Calculated properties

transition-state theory on rev-vdW-DF2 on r2SCAN+rVV10 geometries predicts that one CO2 molecule in Si32C16O48H32 model of organosilicate glass (SiCOH) in which one bridge in four is CH2 (remark: not checked against measurements; the glass is a bond-switching model; uncertain by an order of magnitude or more; a real film may be far more permeable; in some cells a lower path may be missing) has a log10 of the permeability in mol/(m s Pa) (dilute gas, 200 °C, median over 5 cells) of -21.8 and a log10 of the permeability in mol/(m s Pa) (dilute gas, 400 °C, median over 5 cells) of -19.8.

transition-state theory on rev-vdW-DF2 on r2SCAN+rVV10 geometries gives one CO2 molecule in densified vitreous SiO2 (remark: not checked against measurements; the glass is a bond-switching model; uncertain by an order of magnitude or more; a real film may be far more permeable; in some cells a lower path may be missing) a log10 of the permeability in mol/(m s Pa) (dilute gas, 25 °C, median over 5 cells) of -55.0, a log10 of the permeability in mol/(m s Pa) (dilute gas, 200 °C, median over 5 cells) of -40.7, a log10 of the permeability in mol/(m s Pa) (dilute gas, 400 °C, median over 5 cells) of -33.4 and a log10 of the permeability in mol/(m s Pa) (dilute gas, 900 °C, median over 5 cells) of -25.8.

transition-state theory on PBE0-D3(BJ) on r2SCAN+rVV10 geometries predicts that one H2O molecule in amorphous organosilicate dielectric (SiCOH) averaging 0.67 methyl groups per silicon atom (simulated as Si27C18O45H54) (remark: not checked against measurements; the glass is a bond-switching model; may hold only below about 10^5 Pa; uncertain by an order of magnitude or more; a real film may be far more permeable; in some cells a lower path may be missing, or the top is approximate, as no saddle converged) has a log10 of the permeability in mol/(m s Pa) (dilute gas, 25 °C, median over 5 cells) of -14.5.

transition-state theory on rev-vdW-DF2 on r2SCAN+rVV10 geometries gives one triplet O2 molecule in H-containing amorphous SiOCN (11 at.% H, simulated as Si40O40N18C10H14) (remark: not checked against measurements; the glass is a bond-switching model; the search can miss sites where the gas takes an electron or reacts; uncertain by an order of magnitude or more; a real film may be far more permeable; in some cells the barrier is only a lower bound for its path) a log10 of the permeability in mol/(m s Pa) (dilute gas, 25 °C, median over 5 cells) of -25.4, a log10 of the permeability in mol/(m s Pa) (dilute gas, 200 °C, median over 5 cells) of -21.5 and a log10 of the permeability in mol/(m s Pa) (dilute gas, 400 °C, median over 5 cells) of -19.4.

transition-state theory on r2SCAN+rVV10 predicts that one N2 molecule in SiCO glass without hydrogen (carbon content 9 at.%, represented by Si42C10O64) (at one supercell's bottleneck, ringed by 9 Si and 9 O atoms and centred 2.44 Å from the nearest atom of the empty host, with a closest N–O contact of 2.56 Å) (remark: not checked against measurements; the glass is a bond-switching model; for the intact gas, which may also react with the glass; uncertain by an order of magnitude or more; a real film may be far more permeable) has a log10 of the permeability in mol/(m s Pa) (that cell's, dilute gas, 25 °C) of -21.1, a log10 of the permeability in mol/(m s Pa) (that cell's, dilute gas, 200 °C) of -18.8, a log10 of the permeability in mol/(m s Pa) (that cell's, dilute gas, 400 °C) of -17.6 and a log10 of the permeability in mol/(m s Pa) (that cell's, dilute gas, 900 °C) of -16.3.

transition-state theory on r2SCAN+rVV10 predicts that one triplet O2 molecule in phosphosilicate glass with one P to eight Si (modelled as Si32P4O74) (at one cell's bottleneck, in a ring of 6 Si, 1 P and 7 O atoms, centred 1.99 Å from the nearest atom of the undisturbed glass, closest contact O to O 2.48 Å) (remark: not checked against measurements; the glass is a bond-switching model; the search can miss sites where the gas takes an electron or reacts; uncertain by an order of magnitude or more; a real film may be far more permeable) has a log10 of the permeability in mol/(m s Pa) (that cell's, dilute gas, 25 °C) of -29.0, a log10 of the permeability in mol/(m s Pa) (that cell's, dilute gas, 200 °C) of -23.8, a log10 of the permeability in mol/(m s Pa) (that cell's, dilute gas, 400 °C) of -21.1 and a log10 of the permeability in mol/(m s Pa) (that cell's, dilute gas, 900 °C) of -18.3.

transition-state theory on r2SCAN on r2SCAN+rVV10 geometries gives one triplet O2 molecule in Si30C10O55H30 model of organosilicate glass (SiCOH) with a methyl-to-silicon ratio of 1:3 (remark: not checked against measurements; the glass is a bond-switching model; the search can miss sites where the gas takes an electron or reacts; uncertain by an order of magnitude or more; a real film may be far more permeable; in some cells what the saddle joins is unconfirmed, or the top is approximate, as no saddle converged) a log10 of the permeability in mol/(m s Pa) (dilute gas, 25 °C, median over 5 cells) of -23.3, a log10 of the permeability in mol/(m s Pa) (dilute gas, 200 °C, median over 5 cells) of -20.0 and a log10 of the permeability in mol/(m s Pa) (dilute gas, 400 °C, median over 5 cells) of -18.3.

transition-state theory on r2SCAN+rVV10 gives one He atom in carbon-doped oxide (SiCOH) with one CH3 per Si (amorphous Si22C22O33H66 model) (diffusion bottleneck in a single cell, its center 1.73 Å from the closest atom of the guest-free glass, closest contact d(He–H) = 2.23 Å) (remark: not checked against measurements; the glass is a bond-switching model; uncertain by an order of magnitude or more; a real film may be far more permeable) a log10 of the permeability in mol/(m s Pa) (that cell's, dilute gas, 25 °C) of -14.0, a log10 of the permeability in mol/(m s Pa) (that cell's, dilute gas, 200 °C) of -13.4 and a log10 of the permeability in mol/(m s Pa) (that cell's, dilute gas, 400 °C) of -13.1.